Simulation summary

Q: What does RPA@r2SCAN give for hexagonal-diamond Ge (initially hexagonal diamond)?
A: The E − E(diamond structure) is 17.61 meV/atom.